* Zn3Al2Si3N8 [Pm], C substituting for N (site 6 of 8), 1 in 16: HSE06 density of states within about 0.4 eV of the Fermi level 0.066 states/eV per atom
* CaPtGe [P31m], substitutional arsenic impurity at the germanium site, 1-in-9 replacement: r²SCAN density of states within about 0.4 eV of the Fermi level 0.404 states/eV per atom
* Pd5Ni4 [Immm], substitutional copper impurity at the nickel site, 12.5% Cu-doped: r²SCAN density of states within about 0.4 eV of the Fermi level 0.868 states/eV per atom, spin polarisation near the Fermi level -64.21 %, net spin moment of the cell 9.145 μB, largest spin moment on one atom 1.037 μB
* LaRuRhAs2 [I-4m2], neutral ruthenium self-interstitial, supercell size: 25 atoms: r2SCAN-L density of states within about 0.4 eV of the Fermi level 0.549 states/eV per atom
* Ti3Ta4SiC4 [P3m1], substitutional hafnium impurity at the tantalum site (site 1 of 4), 1-in-16 replacement: PBEsol density of states within about 0.4 eV of the Fermi level 0.455 states/eV per atom
* AlB2-type ZrB2 [P6/mmm], Ir substituting for Zr, 1 in 8: r²SCAN density of states within about 0.4 eV of the Fermi level 0.216 states/eV per atom
* V2RhC [P63/mmc], neutral Rh vacancy, 32-atom cell: LDA density of states within about 0.4 eV of the Fermi level 0.812 states/eV per atom
* Hf2ZrPd9 [P4/mmm]: LDA (VWN) (remark: doubtful: the average over energy may be far from the value at the Fermi level itself, and can even change the other way) density of states within about 0.4 eV of the Fermi level 0.640 states/eV per atom
* SnGe4Si [Pm], neutral silicon-on-tin antisite defect (next to 4 Ge), supercell size: 24 atoms: r²SCAN density of states within about 0.4 eV of the Fermi level 0.039 states/eV per atom
* Sn3PbSi2 [I-4m2]: SOGGA density of states within about 0.4 eV of the Fermi level 0.146 states/eV per atom
* InGaPSb [P3m1], substitutional silicon impurity at the phosphorus site, 11.1% Si-doped: LDA density of states within about 0.4 eV of the Fermi level 0.149 states/eV per atom
* Sc4PdNi3 [R-3m], substitutional silver impurity at the palladium site, 1-in-4 replacement: r2SCAN+SOC density of states within about 0.4 eV of the Fermi level 0.660 states/eV per atom
* NiAl2O4 [I4_1/amd], substitutional tin impurity at the nickel site, 1-in-4 replacement: PBEsol+U density of states within about 0.4 eV of the Fermi level 0.207 states/eV per atom, spin polarisation near the Fermi level -69.34 %, net spin moment of the cell 4.462 μB, largest spin moment on one atom 1.618 μB
* Pd2InO4 [C2/c], substitutional zinc impurity at the indium site, 1-in-4 replacement: HSEsol density of states within about 0.4 eV of the Fermi level 0.209 states/eV per atom
* Ca2MnAlO5 [Ima2]: optPBE-vdW density of states within about 0.4 eV of the Fermi level 0.088 states/eV per atom, spin polarisation near the Fermi level 82.74 %, largest spin moment on one atom 3.581 μB
* SrCa2Au [P4mm], neutral strontium-on-calcium antisite defect (next to 4 Au, 8 Ca and 1 Sr), supercell size: 32 atoms: HSE06 density of states within about 0.4 eV of the Fermi level 0.715 states/eV per atom
* TiNb2Si5Ge [C2]: optB88-vdW density of states within about 0.4 eV of the Fermi level 0.298 states/eV per atom
* Sc3ZrSb2 [P-4m2]: N12-SX density of states within about 0.4 eV of the Fermi level 0.570 states/eV per atom
* CeGa2 [P6/mmm]: r²SCAN density of states within about 0.4 eV of the Fermi level 1.131 states/eV per atom, spin polarisation near the Fermi level 56.17 %, largest spin moment on one atom 0.932 μB
* K2ScRuO6 [Fm-3m]: PBEsol density of states within about 0.4 eV of the Fermi level 0.387 states/eV per atom
* Sc3PdAl3Si2 [P31m]: r²SCAN density of states within about 0.4 eV of the Fermi level 0.401 states/eV per atom
* AuCuSi [F-43m], substitutional platinum impurity at the copper site, 1-in-8 replacement: HSE12s density of states within about 0.4 eV of the Fermi level 0.318 states/eV per atom
* Mg2Pd2Ag9Au3 [Amm2]: PBEsol density of states within about 0.4 eV of the Fermi level 0.327 states/eV per atom, energy of mixing from MgPdAu6 and MgPdAg6 in the I4/mmm structure -2.062 meV/atom
* TaNbC2 [P-1], neutral carbon vacancy (site 3 of 5), supercell size: 32 atoms: PBEsol density of states within about 0.4 eV of the Fermi level 0.356 states/eV per atom